DFT results

When Ba4 I2 Se1 Te1 (#65) is calculated with DFT (PBEsol), the D(E) averaged from about 0.4 eV below to about 0.4 eV above EF is 0.386 states/eV per atom.
When the (110) surface plane of Cl2 Li1 O4 Sb3 (#38) (7.5 Å thick film) is calculated with DFT (PBEsol), the IP is 6.20 eV.
We ran hybrid DFT (HSE06) on Ru at the Rh position in Cu1 Ge1 Rh2 (#225) (1 in every 16 substituted) (remark: doubtful) and found that its substitution energy is 0.93 eV.
When Co1 Ni4 Pd1 Pt3 (#42) is calculated with hybrid DFT (HSE06), the magnetization M is 0.81 Bohr magnetons per atom.
We ran B3PW91 on a neutral vacant Te site (site 1 of 3) in Be1 Hg6 Te7 (#146) (supercell of 28 atoms) and found that its calculated width of the largest electronic gap close to EF is 1.601 eV and its calculated ε(lowest unoccupied) − ε(highest occupied) is 1.601 eV.
We ran hybrid DFT (HSE06) on the (110) surface plane of Al1 La3 Zn2 (#123) (13.0 Å thick film) and found that its calculated bandgap energy is 0.00 eV.
When a neutral Rh-on-Mo antisite in MoRh2 (Cmcm) (36-atom cell) is calculated with r2SCAN+SOC, the D(E) averaged from about 0.4 eV below to about 0.4 eV above EF is 0.757 states/eV per atom.
When the (110) surface plane of Se1 Ti1 (#62) (9.0 Å thick film) is calculated with DFT (r2SCAN), the D(E) averaged from about 0.2 eV below to about 0.2 eV above EF is 0.763 states/eV per atom.
We ran DFT (PBEsol) on the (112̄0) surface plane of C2 Zr3 (#166) (5.0 Å thick film) and found that its γ_surf is 2.75 J/m².
We ran DFT (PBEsol) on a (101) film of Ca5Ag4Zn (about 7 Å thick ({510} on the underlying cubic axes), with Cu for the outermost Ag) and found that its ⟨dNN⟩ is 2.829 Å, its thickness excluding van der Waals radii is 5.906 Å and its nearest-neighbour distance from a substitution site to the rest of the slab is 2.821 Å.
We ran PET-MAD-S 1.6 (machine-learned potential) on a neutral Rh antisite on the Hf site in Hf2 Rh3 Y1 (#123) (24-atom host supercell, chemical potentials taken from the elemental phases) and found that its formation energy is 1.42 eV.
When Sb at the Si position in half-Heusler LiAlSi (1 in every 16 substituted) is calculated with hybrid DFT (HSE06), the calculated width of the largest electronic gap close to EF is 0.275 eV and the calculated ε(lowest unoccupied) − ε(highest occupied) is 0.000 eV.
When the (001) surface of Sr2IrN2 (I4/mmm) (12.4 Å film) is calculated with DFT (PBEsol), the vacuum work function is 1.80 eV.
When a 2D sheet of Cd2 H2 O3 (#164) (2-layer slab) is calculated with r2SCAN+D3(BJ), the calculated Eg^dir is 1.439 eV.
We ran DFT (r2SCAN) on the (010) surface of Ga2PSb (C2/m) (7.3 Å film) and found that its γ_surf is 0.52 J/m².
We ran DFT (PBEsol) on Zn at the Al position in perovskite Ti₃AlC (1 in every 8 substituted) and found that its substitution energy is 0.44 eV.
When Ge at the Si position in Cu1 Ga1 O4 Si1 (#24) (1 in every 4 substituted) is calculated with DFT (r2SCAN), the unit-cell edge length a is 6.806 Å, the unit-cell edge length b is 6.807 Å, the length of lattice vector c is 6.905 Å, the doped-site bond distance d_avg, averaged over the 4 nearest neighbours is 1.765 Å and the atomic volume change ΔΩ/Ω0 is 1.678 %.
When Ca1 O5 V2 (#59) is calculated with SOGGA, the highest spin moment of any atom is 0.898 μ_B.
We ran DFT (PBEsol) on Ag1 Pd10 Zn1 (#12) and found that its D(E) averaged from about 0.4 eV below to about 0.4 eV above EF is 1.264 states/eV per atom, its Hill-averaged shear modulus GH is 53.76 GPa, its polycrystalline Young's modulus (Hill) is 147.3 GPa, its maximum zone-centre phonon frequency ω_max of the modelled cell is 230.5 cm⁻¹, its ΔH_mix relative to Pd₅Zn (C2/m) and Pd₅Ag (C2/m) is -3.233 meV atom⁻¹ and its Hill-averaged Poisson ratio is 0.370.
When Zr at the Ta position (3-fold site) in N3 Nb1 Ta2 (#174) (1 in every 12 substituted) is calculated with DFT (r2SCAN), the unit-cell edge length a is 5.225 Å, the length of lattice vector c is 2.919 Å, the doped-site bond distance d_avg, averaged over the 3 nearest neighbours is 2.104 Å and the atomic volume change ΔΩ/Ω0 is 0.520 %.
When a sheet of HfSnS4 is calculated with DFT (PBEsol), the calculated width of the largest electronic gap close to EF is 0.995 eV and the calculated ε(lowest unoccupied) − ε(highest occupied) is 0.995 eV.
We ran BEEF-vdW on Bi substituting for Hf (site 1 of 3) in a sheet of Hf3ZrSeTe7 (1 in 12) and found that its calculated ε(lowest unoccupied) − ε(highest occupied) is 0.000 eV.
We ran OFR2 on a neutral Pt antisite on the Al site (site 4 of 4) in Al4 Pt2 Ti1 W1 (#25) (supercell of 32 atoms) and found that its D(E) averaged from about 0.4 eV below to about 0.4 eV above EF is 0.624 states/eV per atom.
When P substituting for S (site 6 of 7) in GeSb4S7 (P21/m) (1 in 28) is calculated with DFT (r2SCAN) (remark: doubtful), the calculated width of the largest electronic gap close to EF is 0.871 eV.